When orthorhombic Na2MnTe2 [Ibam] is calculated with hybrid DFT (HSE06), the largest local moment is 4.41 μ_B, the volume magnetization μ0M is 0.00 T and the energy change from FM to the most stable non-FM ordering is -126 meV per magnetic atom.
When K2Na3AuO4 [C2/m] is calculated with r²SCAN+rVV10, the formation energy is -1.3 eV per atom.
When orthorhombic TiCoP [Pnma] is calculated with DFT-PBE, the theoretical density is 6.24 g/cm^3, the energy above the convex hull of competing phases is -170 meV atom⁻¹, the E_coh is 5.75 eV per atom and the density of states at the Fermi level is 0.20 per eV per atom.
We ran DFT (r2SCAN) on NaNb3O8 [Pm-3m] and found that its theoretical density is 5.93 g/cm^3, its energy above the convex hull of competing phases is 329 meV atom⁻¹ and its E_coh is 6.11 eV per atom.
We ran DFT-PBE on monoclinic BiGeF5 [P21] and found that its theoretical density is 4.58 g/cm^3, its energy above the convex hull of competing phases is 12 meV atom⁻¹ and its E_coh is 3.99 eV per atom.
We ran hybrid DFT (HSE06) on tetragonal Ba2LuO3Cl [P4/nmm] and found that its computed smallest direct band-gap energy Eg,dir is 4.86 eV.
When hexagonal ScMn6Ga2Ge4 [P6/mmm] is calculated with DFT-PBE, the mean atomic volume is 14 Å³/atom.
We ran DFT (r2SCAN) on CoGa2S4 [I-4] and found that its mean atomic volume is 21 Å³/atom.
When Sc2InGa [Cmcm] is calculated with DFT (r2SCAN), the theoretical density is 5.38 g/cm^3, the E_coh is 3.85 eV per atom and the density of states at the Fermi level is 0.699 per eV per atom.
When monoclinic ordered In0.5Al2.5Se4 [C2] is calculated with HSEsol, the formation energy is -0.9 eV per atom.
When triclinic MgV2F6 [P1] is calculated with r²SCAN+U (remark: the magnetic order is undecided), the net magnetization is 0.3 μB/atom.
When orthorhombic phosphoric anhydride [Fdd2] is calculated with r²SCAN+rVV10, the net magnetization is 0.0 μB/atom.
We ran r²SCAN+U+rVV10 on tetragonal Rb2CuCoCl6 [P4/mmm] and found that its formation energy is -1.4 eV per atom.
We ran r²SCAN+U on monoclinic manganese(III) arsenate [C2/c] and found that its current spin polarization along the optimal direction is 0.0 %, its max. AM spin splitting is 0.00 eV, its average altermagnetic (AM) splitting of opposite-spin bands is 0.000 eV and its E(lowest non-altermagnetic order) − E(lowest altermagnetic order) is -10.3 meV per magnetic atom.
When triclinic Zn2Sc2(CN2)5 [P-1] is calculated with r²SCAN+D4, the net magnetization is 0.0 μB/atom.
When WMoF6 [R-3] is calculated with r²SCAN+U, the formation energy is -2.6 eV per atom.